First-principles data

At the r2SCAN+rVV10 level, the (0 1 0) face of Ga3BN4 (No. 8) (remark: the crystal distorts in a learned potential) shows a χ (semilocal DFT) of 2.76 eV and a semilocal ionization energy of 5.52 eV.
At the r2SCAN+rVV10 level, the (0 1 1) face of ordered Cs0.5K0.5Se (No. 26) shows a χ (semilocal DFT) of 0.81 eV and a semilocal ionization energy of 2.39 eV.
According to r2SCAN+rVV10, the (0 1 0) face of Mg2ZnS3 (No. 9) has a χ (semilocal DFT) of 3.07 eV and a semilocal ionization energy of 6.66 eV.
According to r2SCAN+rVV10, the (1 1 0) face of Sr4Sm4Ga3AlO16 (No. 8) (remark: about 0.8 eV less on a face of like energy; 4f levels left out) has a χ (semilocal DFT) of 1.97 eV and a semilocal ionization energy of 6.43 eV.
At the DFT-r2SCAN level, the (0 1 0) face of Ba2SrB3O3N3 (No. 9) (remark: a learned potential puts a cut that couldn't be used 0.10 J/m² lower) shows a χ (semilocal DFT) of -0.96 eV and a semilocal ionization energy of 2.26 eV.
At the r2SCAN+rVV10 level, the (010) surface of Ga2AlN3 (Imm2) shows a χ (semilocal DFT) of 3.31 eV and a semilocal ionization energy of 6.27 eV.
According to r2SCAN+rVV10, the (0 1 0) face of GeSi17C18 (No. 6) has a χ (semilocal DFT) of 3.43 eV and a semilocal ionization energy of 5.97 eV.
According to r2SCAN+rVV10, the (010) surface of InGa3O6 (Cm) has a χ (semilocal DFT) of 5.02 eV and a semilocal ionization energy of 7.35 eV.